{"formula": "SnO2 (tin(IV) oxide)", "sg": "I4/m", "xc": "r2SCAN", "distance to the next valence band [eV]": 0.00}